Simulation summary

Calculations on tetragonal Lu₃Ru₂Ni intermetallic in No. 123 with HISS yield a calculated band gap Eg of 0.00 eV.
Calculations on tetragonal WCo₈ intermetallic in No. 139 with HSE06 hybrid DFT yield a magnetic moment per atom of 1.37 μB per atom.
With HSE06 hybrid DFT, we obtain for a film with its surfaces parallel to the (101) planes of TaIr intermetallic (about 11 Å thick ({210} on the underlying cubic axes), with Co for the outermost Ir) a mean density of states in a window of roughly ±0.2 eV centred on EF of 0.540 states/eV per atom.
Calculations on the neutral point defect V_C in trigonal KNiAu₃C₆N₆ in No. 149 (34-atom cell) with DD-r²SCANH yield a calculated largest spacing between adjacent energy levels near the Fermi level of 3.624 eV, a calculated electronic gap between occupied and empty levels of 3.624 eV, a net spin magnetization integrated over the cell of 6 μ_B and a maximum spin magnetic moment on a single atom of 1.768 μ_B.
With DFT-LDA, we obtain for monoclinic Pb₃SeTe₂ in No. 15 (remark: doubtful: it includes the strain energy of another functional's geometry) a formation energy of -0.39 eV/atom.
With r2SCAN meta-GGA, we obtain for monoclinic Sr₂CdTeO₆ in No. 12 a cell parameter a of 9.961 Å, a length of lattice vector b of 5.755 Å and a c-axis length of 5.857 Å.
With r²SCAN+D3(BJ), we obtain for the (101̄1) face of rhombohedral La₄Ga₂Al intermetallic in No. 166 (4.4 Å film) a specific surface energy of 0.98 J m⁻².
With r2SCAN meta-GGA, we obtain for the neutral point defect Alᵢ in tetragonal Sc₉HfAl₂ intermetallic in No. 123 (24-atom cell) a displacement d_max of the most displaced host atom of 0.913 Å.